Calculated properties

| Compound | Symmetry | Functional | Result |
|---|---|---|---|
| Ti2Co4Ga3 | P-3m1 | DFT-r2SCAN | cell volume per atom 12.8 Å3/atom |
| FeIr5 | P4/mmm | DFT-r2SCAN | intraband plasma frequency 6.06 eV; Fermi-surface rms average of vF 4.90 ×10⁵ m/s; resistivity–mean free path product (ρλ) 7.21 ×10⁻¹⁶ Ω m²; plasma frequency along the direction where it is lowest 4.47 eV; ωp,max 6.72 eV; product of resistivity and electron mean free path along the most favourable axis 6.08 ×10⁻¹⁶ Ω m² |
| Sc3Zn2Al2 | C2/m | DFT-r2SCAN | real part of the dielectric constant at a wavelength of 633 nm 0.72; dielectric loss factor ε″ at 633 nm wavelength 22 |
| Nb2Ir2GaSb | I-42d | DFT-r2SCAN | effective mass of holes in the a–b plane 0.38 m_e; hole effective mass along the c axis 1.1 m_e |
| MnRhIr2 | P4/mmm | DFT-r2SCAN | slope of ln(magnetic moment) vs. ln(volume) 0.99; bulk modulus B 263 GPa |
| Ca8Mg2In | Imm2 | DFT-r2SCAN | imaginary part of the interband dielectric function at 3 eV 3.4; imaginary part of the interband dielectric function at 5 eV 2.8 |
| CaPt2Zn9 | I41/amd | DFT-r2SCAN | Pt 5d PDOS per atom integrated over occupied states 9.4; mean energy of the filled platinum 5d states measured from the Fermi level -3.57 eV; Zn 3d PDOS per atom integrated over occupied states 10; mean energy of the filled zinc 3d states measured from the Fermi level -7.57 eV |
| FeCu5Al2 | P4/mmm | DFT-r2SCAN | imaginary part of the interband dielectric function at 0.5 eV 44; imaginary part of the interband dielectric function at 0.75 eV 39; imaginary part of the interband dielectric function at 1 eV 36; imaginary part of the interband dielectric function at 1.25 eV 25; imaginary part of the interband dielectric function at 1.5 eV 22; imaginary part of the interband dielectric function at 2 eV 12 |
| C4H6AgF6N2Sb | P21/c | r2SCAN+rVV10 | electric field gradient (EFG) Vzz at nitrogen nuclei -4.64 ×10²¹ V/m²; ηQ(N) 0.03; absolute value of the nuclear quadrupole coupling constant of nitrogen 2.29 MHz; highest NQR transition frequency for N 1.74 MHz |
| Ca3SiP4 | Pnma | r2SCAN shifted to the HSE06 gap | calculated absorption onset energy minus bandgap 0.18 eV; absorption threshold for vertical transitions at α = 10 μm⁻¹ 2.26 eV; direct contribution to the absorption coefficient at 589 nm 1.2 per μm; ideal solar cell efficiency for a 0.5 μm thick absorber with direct absorption only 18.7 % |
| Rh3PdGa4 | Pmmm | DFT-r2SCAN | avg. Bader vol. (Rh) 16.5 Å³; avg. Bader vol. (Pd) 16.2 Å³; avg. Bader vol. (Ga) 11.2 Å³ |
| TlPu2Cl6 | C2/m | r2SCAN+U | calculated energy gap 0.16 eV |